{"formula": "AgCuO₄", "sg": "No. 74", "case": "uniaxial strain ε = -2% along [010]", "xc": "PBE", "density of states within about 0.4 eV of the Fermi energy [states/eV per atom]": 0.683, "highest spin moment of any atom [μB]": 0.006, "strain energy E_s [meV/atom]": 2.107, "uniaxial stress (tension positive) [GPa]": -2.344}
{"formula": "MnFeB₂", "sg": "No. 11", "case": "biaxially strained by +1% in the (001) plane", "xc": "MACE-MPA-0 (machine-learned potential)", "atomic volume [Å³ per atom]": 8}
{"formula": "RbO₄Cl", "sg": "No. 216", "case": "biaxially strained by -1.2% in the (001) plane", "xc": "mBJ", "average electron effective mass [m₀]": 1.09}
{"formula": "silicon (Si)", "sg": "No. 194", "experimental value": "Si (Fd-3m): highest zone-centre phonon = 523 cm⁻¹ (298 K, Raman scattering)", "xc": "PBE", "remark": "without LO-TO splitting", "highest optical phonon frequency at Γ [cm^-1]": 250}